First-principles data

We ran HSE on a Ti-on-Al substitution in ordered Ga<sub>0.5</sub>Al<sub>0.5</sub>Sb [P-4m2] (an ordered alloy) and found that its nearest-neighbour distance d<sub>NN</sub> of Ti (neighbour: Sb), charge 0 is 2.73 Å, its displacement of Ti from the lattice site in charge state 0 is 0.04 Å, its nearest-neighbour distance d<sub>NN</sub> of Ti (neighbour: Sb), charge -1 is 2.74 Å and its displacement of Ti from the lattice site in charge state -1 is 0.02 Å.
We ran HSE06-D3(BJ)//r2SCAN+rVV10 on the reaction Mn* + 2 Cl* + CH3CN(g) → Mn vacancy + MnCl2(CH3CN)(g) at a top Mn atom (originally bonded to 5 Cl) on MnCl2(10-14) (1.58 nm² cell) (remark: not checked against measurements) and found that its ΔE<sub>overall</sub> per atom removed is 2.15 eV.
We ran ωB97M-V/SMD//B3LYP-D4 on the aqueous cleavage of the Ge-S bond of Ge(OH)3-SGeH3 (a cluster model of sulfur-passivated germanium) by HF (3 further explicit waters, etchant at 1 mol/L, associative path) (remark: this method missed its lab check) and found that its ΔG‡ component at 25 °C from the electronic energy in vacuum is -18.3 kJ/mol, its solvation contribution to the Gibbs free energy of activation (implicit solvent, 25 °C) is 31.8 kJ/mol, its zero-point energy contribution to the Gibbs free energy of activation at 25 °C is 2.2 kJ/mol, its thermal enthalpy term ΔH‡_therm of the Gibbs energy of activation at 25 °C is -1.5 kJ/mol and its entropy correction (-TΔS) to the Gibbs activation energy at 25 °C is 56.0 kJ/mol.
We ran r2SCAN+rVV10 on aluminum-doped ZrO<sub>2</sub> in the polar Pca2_1 phase, Al on 12.5% of cation sites with compensating V_O on 3.12% of O sites (clamped to the polar phase's (111) plane at +2% biaxial strain, in its own lowest orientation, one quasi-random Zr28Al4O62 cell) (remark: the best-oriented polar phase is strongly distorted) and found that its volume per cation site is 33.88 Å^3 and its mean biaxial stress (tension positive) is 4.2 GPa.
When Hf<sub>0.5</sub>Zr<sub>0.5</sub>O<sub>2</sub> (Pca2₁) ((101) film at +2% biaxial strain, one quasi-random Hf16Zr16O64 cell, uniform polarization reversal through the tetragonal structure) is calculated with r²SCAN (remark: the same calculation in r2SCAN+rVV10 missed its lab check; the tetragonal structure is distorted; real films switch at far lower fields), the intrinsic switching field from the maximum slope of the energy path, forward is 8.9 MV/cm and the intrinsic coercive field for backward switching, from the steepest slope of the energy path is 9.3 MV/cm.
When cobalt aluminide (CoAl) [Pm-3m] (in uniaxial strain normal to (100), lateral lattice held) is calculated with RPBE (remark: not checked against measurements; in r2SCAN an instability sets in before the peak), the σ<sub>ideal</sub> (uniaxial strain, first true-stress peak) is 34.4 GPa and the engineering tensile strain at peak stress is 57 %.
We ran RPBE ΔSCF on r2SCAN+rVV10 geometries on an Al atom (in C2H6Al; bonded to 2 C, and to 3 Co of the surface) of the adsorbed product of the step AlMe3 → AlMe2* + Me* on bare Co(0001) (coverage 1.19 per nm²) (remark: not checked against measurements; the product may have lower forms) and found that its core-level Al 2p3/2 binding-energy shift (relative to Al bonded to 3 C in gaseous AlMe3, after adding the adsorbate-free surface's work function) is -2.26 eV.
When an O vacancy with added F near the interface of nitrided SiO2 on the polar faces of 4H-SiC (0.6 Å into the amorphous SiO2 from interface 2, the C face, (000-1), of 4H-SiC against nitrided SiO2) is calculated with HSE (remark: one site in one model; its depth differs with its charge), the net spin moment of the cell at charge -1 is 0.00 μ_B, the shortest bond length of the F atom, to Si, charge state -1 is 1.591 Å and the IAO atomic charge of F for the defect in charge state -1 is -0.55 e.
We ran r²SCAN on an O atom (bonded to 2 Ga and 1 Zn; 2.83 Å from the defect) at an O vacancy holding one H (charge +1; as H on metal; the missing O was bonded to 2 Ga and 1 Zn; nearest metals Ga at 1.6 Å, Zn at 2.4 Å, Ga at 2.4 Å, Ga at 3.1 Å and Ga at 3.1 Å) in non-crystalline Ga-Zn oxide of metal composition Ga:Zn = 2:1 (remark: not checked against measurements; a learned potential made the glass; without the cell's charged background, about 0.2 eV higher per unit of positive charge; with the core hole its sign may differ) and found that its initial-state ΔBE(O 1s) vs. the O mean in the defect-free film is 0.50 eV and its initial-state O 1s core-level binding energy shift relative to the same atom in the defect-free structure is 0.15 eV.
We ran r2SCAN molecular dynamics on the recoil ejection of Hf from the surface of initially bare monoclinic HfO2(-111), then modified (O replaced by 2 Cl: 0.8 per nm²) (kick along the outward normal to the Hf atom, which has 5 Hf-O and 2 Hf-Cl bonds to the surface and lies 1.77 Å below the highest atom, 1.31 nm² cell at 0 K, one trajectory after a recoil of 25.53 eV, the departing fragment being the kicked atoms with any ligands that hung on them, less any that have broken away) and found that its restoring (binding) force on the ejecting fragment at 9.94 fs is 6.27 eV/Å, its restoring (binding) force on the ejecting fragment at 21 fs is 8.58 eV/Å, its restoring (binding) force on the ejecting fragment at 33.33 fs is 7.63 eV/Å, its restoring (binding) force on the ejecting fragment at 44.9 fs is 7.66 eV/Å, its restoring (binding) force on the ejecting fragment at 61.12 fs is 8.59 eV/Å and its restoring (binding) force on the ejecting fragment at 80.46 fs is 2.73 eV/Å.
We ran optB88-vdW on rev-vdW-DF2 geometries on an ordered monolayer of the thiol C11H25NS (R-SH → RS* + ½ H2, R = 11-aminoundecyl) on bare RuAl(110) (5.32 molecules per nm², 2 per cell) (remark: not checked against measurements; r2SCAN+rVV10's magnetism here may be an artefact) and found that its energy change per molecule on reaction of the gas with the uncoated surface (negative if energy is released) is -3.28 eV.
We ran harmonic transition-state theory on RPBE//rev-vdW-DF2 on the reaction Cu(hfac)(cod)* → Cu(cyclo[CH2CH2CHCHCH2CHCHCH])(hfac)* + H* on Al-terminated θ-CuAl2(001) precovered with 21.9 Cu per nm² (1.83 nm² cell, cod: 1,5-cyclooctadiene, hfac: hexafluoroacetylacetonate) (remark: the surface itself rearranges; the layer rearranges into a lower form than its reference; an adsorbed state may be short-lived; it may split as it lands; the barrier may be far too high, as the path may not begin at the reactant's lowest pose; counts from the reactant's rearranged layer; the top may be too high, as its layer is in a higher form than the reactant's; the layer is metastable; may be too fast, as any rise to the separated fragments isn't counted; the reactant is unbound in this method, so this means little) and found that its decadic logarithm of the forward rate coefficient in s⁻¹ at 200 °C is 3.7, its decadic logarithm of the forward rate coefficient in s⁻¹ at 300 °C is 5.2 and its decadic logarithm of the forward rate coefficient in s⁻¹ at 400 °C is 6.3.